Q: What does r2SCAN-D4//ωB97X-D3(BJ) give for the gas-phase dissociative ionization e⁻ + AlMe(NH2) → Al(NH2)⁺ + CH3 + 2 e⁻ (remark: not checked against measurements)?
A: The thermodynamic threshold (T = 0 K) is 9.98 eV.